First-principles data

Compound; Space group; System; Functional; Remark; Result
Pd at the Σ5 (001) twist grain boundary in fcc Rh; -; substituting on the most open Rh site, one solute atom per 0.72 nm²; r²SCAN; this method missed its lab check; energy change on moving the solute from a substitutional site in bulk Rh to the segregation site -0.38 eV
Si substituting for W at the coincidence interface of tetragonal WSi2(110) with Si-terminated 3C-SiC(111); -; substituting for W 2.8 Å from the interface plane, one antisite atom per 0.71 nm², matched at 4:9 surface cells, rotated by 0.2°, SiC strained by -1.7% and -2.5%; r²SCAN; "not checked against measurements; an idealized interface, with no sites tried inside the SiC"; E_seg relative to a substitutional site in bulk WSi₂ (negative if bound) -1.94 eV
surface reaction CH₄* → CH₃* + H* on CoSi (100), Co/Si-terminated, carrying 6.8 CH₃ per nm² beforehand; -; 1.17 nm² cell; RPBE//rev-vdW-DF2; the reactant is unbound in this method, so this means little; activation energy (E_a) relative to the adsorbed reactant state 1.45 eV
TiSi₂O₆ with an amorphous structure; -; reaction Ti-O + NH3 → Ti-NH2 + H-O of one molecule with one Ti-O bond, at one 1.79 Å bond picked as typical, with the attacked Ti bonded to 4 O, and the leaving O to 1 Si and 1 Ti at an angle of 129° to the bond, in the product; r2SCAN+rVV10; "a learned potential made the glass; other bonds change too; the attacked bond doesn't fully break"; "partial charge of the attacked titanium from Bader analysis 2.28 e; net Bader charge on the departing O -1.46 e; Bader charge on the N atom of the molecule -1.33 e; q_Bader(transferred H) 0.67 e"
amorphous mixed oxide of indium, gallium and zinc in the atomic proportions 1:1:2; -; "Zn atom (with a share of the trapped electrons; neighbours O at 1.93, 1.95 and 1.98 Å; nearest metal Ga at 2.47 Å; 1.49 Å from the defect) at an O vacancy (charge 0; the missing O was bonded to 2 Ga and 1 Zn; nearest metals Zn at 1.5 Å, Ga at 1.8 Å, Ga at 2.1 Å, Zn at 3.1 Å and Zn at 3.3 Å)"; r2SCAN ΔSCF; "not checked against measurements; a learned potential made the glass; includes a lasting rearrangement of the glass"; Zn 2p core-level binding energy shift relative to the Zn average in the defect-free film -0.53 eV
hydroxylated (111)-oriented MgO slab with 13.1 bridged OH groups per nm²; -; intact adsorbed Hf(NMe2)4, coverage 1.09 per nm²; r2SCAN on r2SCAN+rVV10 geometries; -; change in the vacuum energy level from the adsorbate-free to the adsorbate-covered surface 1.32 eV
wurtzite ZnO; P6₃mc, no. 186; Na(Zn)-v(O) associate, net spin 0 μB at charge +1 and 1 μB at charge 0; DD-r2SCAN; "one charge is never the lowest (negative U); from an extrapolated curve; such barriers missed their lab check, and real ones can be far lower"; "classical barrier to electron trapping by the defect in charge state +1, from configuration-coordinate curves 0.08 eV; activation barrier for capture of an electron at charge +1, Marcus model 0.10 eV; E_b (Marcus), hole capture, q = 0 0.58 eV"
bimolecular oxidative-addition reaction between Mo(CH₂CHCHCH₂)₂(g) and Si₂H₆(g) producing Mo(CH₂CHCHCH₂)₂(SiH₃)₂(g); -; -; ωB97X-D3(BJ); "a species has a lower, rearranged form; the bond is only partly broken in the product"; "Si···Si separation in the product (cleaved bond) 2.80 angstrom; MBO of the cleaved Si–Si bond in the product 0.26; interatomic distance of the shorter new Mo-Si bond in the product 2.32 angstrom; MBO(Mo-Si), shorter new bond, product 0.94; longer new Mo-Si bond length in the product 2.49 angstrom; MBO of the longer newly formed Mo–Si bond in the product 0.77"
vacancy on an O site with Cl incorporated, near the interface of SiO₂ on Si(001) (structure model 2); -; 0.8 Å into the Si from interface 1; HSE; "one site in one model; the passivant doesn't stay bonded at the defect; this method missed its lab check"; +1/-1 trap level above the silicon valence band edge 0.70 eV
cubic Y₂O₃; Ia3̄, no. 206; Zn(Y), charge +1, spin 1, on the Y site with 6 O at a mean 2.28 Å, about C2 symmetry, nucleus: O with 3 Y at 2.26 to 2.36 Å, with the most spin, mean of 2 alike; r2SCAN on HSE06 geometries; "a lower, rearranged state exists; in a test radical the isotropic part was over 25% off the all-electron value"; "¹⁷O A_iso -42.1 MHz; ¹⁷O anisotropic hfi parameter (A∥ − a)/2 -54.6 MHz"
hexagonal Ta₂AlC; P6₃/mmc, no. 194; migration of the Ag interstitial; RPBE on r2SCAN geometries; not checked against measurements; "migration energy in the (001) plane 0.28 eV; formation energy of the highest transition state for Ag migration, referenced to bulk Ag 2.59 eV"
formation of H₂ and Ge(OH)(GeH₃)(SiH₃)₂ from H₂O and GeH(GeH₃)(SiH₃)₂ in aqueous solution; -; undissociated molecules at 1 mol/L in pure water, no explicit solvent; ωB97M-V/C-PCM//B3LYP-D4; checked against only a few measurements; change in Gibbs energy on reaction at 25 °C 10.7 kJ/mol
α-cristobalite SiO₂(101) with mixed OSiMe3/OH termination (2.4 and 2.4 nm⁻², respectively); -; etch step (*O)Si(CH3)3 + HF(g) + MeOH(g) → (*O)SiF(CH3)2 + CH3OH(g) + CH4(g) (HF replacing CH3, with MeOH as the proton's relay), 1.63 nm² cell; ωB97M-V//r2SCAN+rVV10; r2SCAN+rVV10 missed its lab check on barriers; "activation energy E_a, referenced to the adsorbed state 2.31 eV; apparent activation barrier relative to the separated reactants 1.08 eV; backward barrier from the adsorbed product state 3.76 eV"
monoclinic HfO2; P21/c; Ca on Hf's site next to S on O's site, charge +1, spin 1/2, on the O site with 3 Hf at a mean 2.08 Å, about C1 symmetry, nucleus: S with 1 O at 1.64 Å, 2 Hf at 2.50 to 2.60 Å and 1 Ca at 2.68 Å, part of the defect and with the most spin; PBEsol on HSE06 geometries; "this charge is never the stable one; the isotropic part lacks core polarization"; "isotropic ³³S hyperfine constant 159 MHz; anisotropic ³³S hyperfine parameter b (A∥ = a + 2b) 46.2 MHz"
3C-SiC; F-43m; C on Si's site next to N on C's site, in its lowest form at each charge; HSE; not checked against measurements; "relaxation volume of the defect with charge 0 -7.8 Å³; rate of change of formation energy with (001) in-plane biaxial tensile strain at charge 0 150 meV/%; minimum ∂E_form/∂ε over orientations, uniaxial tension along [110] with lateral relaxation, charge state 0 -8 meV/%; strain derivative of the defect formation energy for uniaxial stress along [110] (tensile strain positive), charge state 0, maximum over defect orientations 167 meV/%"
hexagonal Co; P6₃/mmc, no. 194; [0001] step on the (101̄0) surface, unreconstructed, terrace ending in a close pair of planes, one layer high, from the vicinal (6-1-50) surface with terraces 13.5 Å wide, lowest-energy edge termination in PBEsol, whose least coordinated atom is Co with 7 neighbours; LDA on rescaled PBEsol geometries; such dipoles came out smaller than the few measured ones; step dipole per period along the edge (positive values lower the work function) 0.180 D
amorphous ternary oxide containing indium and gallium in a mole ratio of 1 to 5; -; "H atom (of a hydroxyl; nearest O at 0.979 and 1.77 Å; its O has Ga at 2.02 Å (which has 5 O), In at 2.11 Å (5 O)) at interstitial H (charge -1; as a hydroxyl; nearest metals Ga at 2.4 Å, Ga at 2.5 Å, In at 2.6 Å, Ga at 3.0 Å and Ga at 3.1 Å)"; r²SCAN; "such values missed their lab check, which had only other elements; a learned potential made the glass; metals trap two of the electrons, and in HSE06 such forms are almost never as stable as charge +1"; "C_Q(²H) 0.245 MHz; asymmetry parameter η of the electric field gradient tensor 0.09"
orthorhombic ordered Mg₀.₅Zn₀.₅O; Pmc2₁, no. 26; Sc(Zn), an ordered alloy, with the pure elements as reservoirs; r2SCAN with HSE06 band edges; not checked against measurements; "E_form (E_F at midgap) -5.17 eV; lowest-formation-energy charge state at midgap 1 e"
Sn on the Al site at the Σ3 (111)[11̄0] symmetric tilt grain boundary of CsCl-type NiAl; -; 7.04 solute atoms per nm²; r²SCAN; -; "minimum Sn–Ni separation 2.67 angstrom; minimum Sn–Al separation 3.11 angstrom; Q_Bader of solute Sn 0.32 e; solute-induced expansion normal to the boundary (relative to the clean boundary) 0.36 angstrom"
Hf₀.₅Zr₀.₅O₂:(Mg,Nb) in the polar Pca2₁ phase, on 6.25% and 12.5% of cation sites respectively; -; stress-free, one quasi-random Hf13Zr13Nb4Mg2O64 cell, single domain, axis 1 the long one and 3 along the polarization as counted from fluorite; r²SCAN; not checked against measurements; "stiffness tensor element c44 83 GPa; stiffness tensor element c55 76 GPa; stiffness tensor element c66 116 GPa"
reaction Ni(EtCp)2* → Ni(cyclo[C(CHCH3)CHCHCHCH])(EtCp)* + H* on Ni/Si-terminated NiSi(111) precovered with 3.9 I per nm²; -; 1.54 nm² cell; r2SCAN+rVV10//rev-vdW-DF2; "the same calculation in rev-vdW-DF2 missed its lab check on clean surfaces' barriers; the layer rearranges into a higher form than its reference, and a lower one may exist; any barrier to entering the layer is left out"; transition-state energy relative to the gas-phase reactant -0.59 eV
α-Al₂O₃; R3̄c, no. 167; N(O)-N(O) associate, charge +1, C1 symmetry; PBEsol at r2SCAN's lattice; -; N-N bond distance at the defect site 1.433 angstrom
Si vacancy near the interface of SiO₂ on the (112̄0) face of 4H-SiC; -; 5.3 Å into the 4H-SiC from interface 1, at a site bonded to 4 C; r²SCAN; "one site in one model; the defect moves or rebonds away from this site; the same calculation in HSE06 missed its lab check"; "effective U for charge state +1 0.73 eV; effective U for charge state 0 -0.50 eV; effective U for charge state -1 0.88 eV"
monoclinic HfO₂ (P21/c) alloyed with Ca and W at 3.12% and 3.12% of the metal sites, respectively; -; stress-free, one quasi-random Hf30CaWO64 cell; HSE; -; "mean static k value at fixed strain 17.6; smallest principal component of the clamped static dielectric tensor 14.6; second-largest principal static permittivity at constant strain 18.2; largest principal low-frequency dielectric constant, clamped (fixed strain) 20.0"